DFT results

| Formula | Symmetry | System | Method | Remark | Result |
|---|---|---|---|---|---|
| C (carbon) | Fd-3m, cubic | In_C, charge +1, spin 1, about C3v symmetry, nucleus: C with 4 C at 1.50 to 1.57 Å, 1.5 Å from the atom with the most spin, mean of 6 alike | DD-PBE0 on HSE06 geometries | - | isotropic ¹³C hyperfine coupling constant -5.67 MHz; dipolar part of the ¹³C hyperfine interaction, (A∥ − A_iso)/2 1.55 MHz; N↑ − N↓ in the atom's Voronoi cell 0.018 electrons |
| 3C-carborundum | F-43m, cubic | Cu_Si, 3C polytype, charge -2, spin 1/2, about C1 symmetry, nucleus: C with 3 Si at 1.81 to 1.83 Å and 1 Cu at 2.02 Å, 2.02 Å from the atom with the most spin | DD-PBE0 on HSE06 geometries | - | isotropic ¹³C hyperfine coupling constant 23.2 MHz; dipolar part of the ¹³C hyperfine interaction, (A∥ − A_iso)/2 11.3 MHz; N↑ − N↓ in the atom's Voronoi cell 0.113 electrons |
| hexagonal boron nitride | - | C_N–Be_B center, at the measured lattice, charge +1, spin 1/2, about Cs symmetry, nucleus: C with 2 B at 1.53 Å and 1 Be at 1.75 Å, part of the defect, 2.59 Å from the atom with the most spin | r2SCAN on HSE06 geometries | in a test radical the isotropic part was over 25% off the all-electron value | isotropic ¹³C hyperfine coupling constant 16.2 MHz; dipolar part of the ¹³C hyperfine interaction, (A∥ − A_iso)/2 -42.7 MHz |
| monoclinic zirconium(IV) oxide | - | Si_Zr–C_O center, charge -1, spin 1/2, on the O site with 4 Zr at a mean 2.21 Å, about C1 symmetry, nucleus: C with 1 Si at 1.86 Å and 3 Zr at 2.35 to 2.57 Å, part of the defect and with the most spin | HSE06 | this charge is never the stable one | isotropic ¹³C hyperfine coupling constant 47.8 MHz; dipolar part of the ¹³C hyperfine interaction, (A∥ − A_iso)/2 59.4 MHz; N↑ − N↓ in the atom's Voronoi cell 0.720 electrons; site-projected net spin of s character (PAW sphere) 0.019 electrons; l = 1 component of the spin population in the atom's PAW sphere 0.340 electrons |
| bixbyite In2O3 | Ia-3 | C on O's site next to F on O's site, charge 0, spin 1/2, about C1 symmetry, nucleus: C with 4 In at 2.11 to 2.33 Å, part of the defect and with the most spin | PBEsol on HSE06 geometries | this charge is never the stable one | isotropic ¹³C hyperfine coupling constant 48.1 MHz; dipolar part of the ¹³C hyperfine interaction, (A∥ − A_iso)/2 48.3 MHz; N↑ − N↓ in the atom's Voronoi cell 0.611 electrons |